crystal, symmetry, case, functional, remark, result
Sc substituting for Ga paired with an N vacancy at the 180° domain wall on (213̄0) in wurtzite GaN, -, "an IDB* with a kink every 2½ cells, whose step moves those kinks, charge +1, defect at (0.333, 0.667, 0) and (-0.333, 0.333, 0) of the non-polar parent's cell, one defect per 87 Å² of wall", r2SCAN on r2SCAN+rVV10 geometries, not checked against measurements, "domain-wall motion barrier without the defect, for the same wall area 1.135 eV"
amorphous InGaZnO₄ cooled from the melt at 270 K/ps, -, "O atom (bonded to 1 In, 1 Ga and 2 Zn; 3.36 Å from the defect) (the lower in shift of 2 such) at an O vacancy (charge 0; the missing O was bonded to 2 In and 1 Zn; nearest metals Zn at 1.7 Å, In at 1.9 Å, In at 2.4 Å, Zn at 2.9 Å and Zn at 3.1 Å)", DFT (r2SCAN), not checked against measurements; a learned potential made the glass; with the core hole its sign may differ, "initial-state ΔBE(O 1s) vs. the O mean in the defect-free film 0.15 eV; ΔE_B(O 1s, initial state) with respect to the same site in the defect-free cell 0.23 eV"
the reaction Zn(C2H5)* + H* → Zn* + C2H6* on Rh(111), -, -, r2SCAN+rVV10//rev-vdW-DF2, this method puts whole depositions too far uphill; the slab's lower magnetic state isn't used, "reaction energy E_rxn, non-interacting separate adsorbates -0.06 eV"
Ru(PhEt)(chd) adsorbed on Ru(0001) precovered with 5.0 H per nm², -, "1.59 nm² cell, PhEt: ethylbenzene, chd: 1,3-cyclohexadiene", rev-vdW-DF2, this method missed its lab check on clean surfaces; the search may have missed a lower arrangement of the layer, adsorption energy (negative values indicate binding) -1.87 eV; shift in adsorption energy vs. the clean surface (positive if weaker) 0.07 eV
5-layer stack of MoS2 in AbA BcB CbC AcA CaC stacking, -, "sites lettered from the bottom, anions in capitals", DFT (LDA), not checked against measurements, "ΔV (electrostatic potential averaged over atomic sites, layer 2 − layer 1, counted from the bottom) -68.6 mV; ΔV (electrostatic potential averaged over atomic sites, layer 3 − layer 2, counted from the bottom) -0.2 mV; ΔV (electrostatic potential averaged over atomic sites, layer 4 − layer 3, counted from the bottom) 80.9 mV; ΔV (electrostatic potential averaged over atomic sites, layer 5 − layer 4, counted from the bottom) -13.5 mV"
SiO₂/Si(001) stack (structure 3), -, Si atom (bonded to 2 O at 1.64 to 1.65 Å and 2 Si at 2.32 to 2.35 Å; 0.6 Å from the defect's centre; 0.9 Å into the Si from the interface) at a regular Si-Si bond with added F (charge 0; spin moment 1 μB; 0.5 Å into the Si from the interface) in a stack, HSE06 ΔSCF, "atoms' shifts narrowly missed their lab check; one small model of the interface; the mean of any spin-split line; the passivant doesn't stay bonded at the defect; the named bond stays whole, and another breaks; the frozen core made Si's shifts 12% too large in test molecules", Si 2p core-level shift relative to the mean binding energy inside defect-free Si 1.80 eV
amorphous phase of ZrO₂, -, "reaction Zr-O + NH3 → Zr-NH2 + H-O of one molecule with one Zr-O bond, at one 2.05 Å bond picked as typical, with the attacked Zr bonded to 7 O, and the leaving O to 3 Zr at angles of 98° and 140° to the bond", PBE0-D3(BJ) on r2SCAN+rVV10 geometries, a learned potential made the glass, computed zone-center band gap of the bare supercell before adding the molecule 5.95 eV; computed reactant-state energy gap of the cell at the Gamma point (molecule alongside) 5.71 eV
gas-phase dissociative electron attachment e⁻ + RuMeF2 → RuF2 + CH3⁻, -, -, PBE0-D3(BJ)//ωB97X-D3(BJ), not checked against measurements, thermochemical threshold at 0 K 2.08 eV
monoclinic hafnium(IV) oxide, -, "substitutional Al on the Hf site neighboring substitutional Si on the Hf site, charge -1, C1 symmetry", HSE06 at r2SCAN's lattice, -, average Si–O bond length over 4 bonds to the defect Si 1.656 Å
free pair of neutral copper and tin atoms, -, "lowest electronic state found, relative to the separate atoms", scalar-relativistic ωB97M-V, not checked against measurements, interaction energy ΔE_int at 2.2 Å -1.636 eV
SiF₂CH₃(ads) → CH₃(ads) + SiF₂(ads) on NiSi₂(111) with Si termination, -, -, rev-vdW-DF2, this method missed its lab check, reaction barrier measured from the adsorbed reactant 1.53 eV
a-InGaZnO (In:Ga:Zn = 3:1:1), -, "O atom (of a hydroxyl; neighbours In at 2.12 Å (which has 7 O), In at 2.18 Å (6 O); H at 0.992 Å; 0.99 Å from the defect) at interstitial H (charge +1; as a hydroxyl; nearest metals In at 2.4 Å, In at 2.8 Å, Zn at 2.8 Å, In at 2.8 Å and In at 2.9 Å), 1 eV broadening, energy scale calibrated to ZnO's measured peak", LAK with a full core hole on r2SCAN geometries, not checked against measurements; a learned potential made the glass, O K-edge absorption cross section at the 1st of 4 peaks 0.74 Mb; cross section at the 2nd of 4 maxima in the O K-edge NEXAFS 0.79 Mb; O K-edge NEXAFS cross section at the 3rd of 4 maxima 0.98 Mb; O K-edge absorption cross section at the 4th of 4 peaks 0.87 Mb
NiAl (nickel monoaluminide), Pm3̄m, substitutional Nb on the Al site, RPBE + defect scattering theory, not checked against measurements, residual resistivity per atomic percent in the dilute limit 11.1 μΩ cm per at.%
"aqueous conversion of [Ru(C3H6NO2)(H2O)4]²⁺ (octahedral, doublet, ligand bound by 1 amine N and 1 carboxyl O) to [Ru(C3H7NO2)(OH)(H2O)4]²⁺ (octahedral, doublet, ligand bound by 1 carboxyl O, protonated at amine N)", -, "balanced by liquid water; ligand, in any protonation state: L-alaninate", ωB97M-V/SMD//B3LYP-D4 with no outer waters, not checked against measurements, ΔG⦵ at 25 °C 24.9 kJ mol⁻¹
a-InGaZnO (In:Ga:Zn = 2:2:1), -, "O atom (bonded to 3 In and 1 Zn at 1.96 to 2.36 Å), defect-free, quenched sample 7", HSE06 on r2SCAN geometries, such values missed their lab check; a learned potential made the glass, electric quadrupole coupling constant C_Q of the O-17 nucleus -3.38 MHz
elementary step *Zn(C₂H₅)₂F + *MoF₄ → *Mo(C₂H₅)F₄ + *Zn(C₂H₅)F on the Mo(110) surface, -, -, harmonic transition-state theory on optB88-vdW//rev-vdW-DF2, "the same calculation in rev-vdW-DF2 missed its lab check on barriers; a bond is so stretched that an adsorbate may be little more than its pieces; the barrier may be far too high, as the path may not begin at the reactant's lowest pose; only an estimate, as no saddle converged", log10 of the forward rate constant in site⁻¹ s⁻¹ at 200 °C and unit coverages -0.7; log10 of the forward rate constant in site⁻¹ s⁻¹ at 300 °C and unit coverages 1.5; log10 of the forward rate constant in site⁻¹ s⁻¹ at 400 °C and unit coverages 3.1
surface-bound MoF₆ on silicon-terminated Mo₃Si(110), -, -, rev-vdW-DF2, this method missed its lab check, "adsorption energy (negative values indicate binding) -1.98 eV; ΔE_f (vs. Mo(s), HF(g), H₂(g)) -3.41 eV"
Ti(NH₃)Cl₃(ads) → Ti(NH₂)Cl₃(ads) + H(ads) on TiN(100) with mixed N/Ti termination, -, -, RPBE//rev-vdW-DF2, this method puts whole depositions too far uphill, "reaction energy E_rxn, non-interacting separate adsorbates -0.56 eV"
hydroxylated α-Al₂O₃(0001) slab carrying 15.3 bridging OH groups per square nanometer of surface, -, "surface Al atom (bonded to 5 O; 1.4 Å below the adsorbate-free surface's top heavy atom) beside the adsorbed product of the step O-MoCl4* + H2O → O-MoCl3(OH)* + HCl (earlier: MoCl5 binds at O-H and loses Cl as HCl), coverage 0.73 per nm²", HSE06 ΔSCF on r2SCAN+rVV10 geometries, "its lab check passed, but had no case like this; the product may have lower forms", Al 2p3/2 CLS relative to the substrate component 0.40 eV
substitutional In on the Rh site 0.8 Å below the Si-terminated (011) surface of MnP-type RhSi, -, "axes b < a < c, In relaxes off the site", rev-vdW-DF2, "this method missed its lab check on pure metals; reference state: a whole plane shifted sideways, so it may depend on the slab's size", segregation energy ΔE_seg referenced to a like site 3.3 Å beneath the surface (negative values favour this site) -1.24 eV
zinc blende aluminium antimonide, -, "substitutional Zn on the Al site, charge -1", DFT (r2SCAN), -, onsite force constant Φ_ii of the zinc atom along any direction 5.7 eV/Å²
SiHCH₃(ads) → CH₃(ads) + SiH(ads) on Cu(111), -, -, harmonic transition-state theory on RPBE//rev-vdW-DF2, -, "decadic logarithm of the forward rate coefficient in s⁻¹ at 200 °C -1.3; decadic logarithm of the forward rate coefficient in s⁻¹ at 300 °C 1.2; decadic logarithm of the forward rate coefficient in s⁻¹ at 400 °C 2.9; log10 of the reverse rate constant in s⁻¹ at 300 °C, per site at unit coverages 10.4"
amorphous Ga2O3, -, "O atom (bonded to 3 Ga; 3.75 Å from the defect) at an O vacancy holding two H (charge 0; as two H on metals; the missing O was bonded to 3 Ga; nearest metals Ga at 1.7 Å, Ga at 1.9 Å, Ga at 2.1 Å, Ga at 2.9 Å and Ga at 3.2 Å)", DFT (r2SCAN), not checked against measurements; a learned potential made the glass; with the core hole its sign may differ, "initial-state ΔBE(O 1s) vs. the O mean in the defect-free film 0.14 eV; ΔE_B(O 1s, initial state) with respect to the same site in the defect-free cell -0.02 eV"
gas-phase reaction HfCl4 + HF → HfFCl3 + HCl, -, -, ωB97M(2)//PBE0-D3(BJ), not checked against measurements; the reactants first form a complex; the barrier from the reactants' complex may be much higher, "ΔH^‡ at 298 K for one step, referenced to isolated reactants 3.7 kJ mol⁻¹"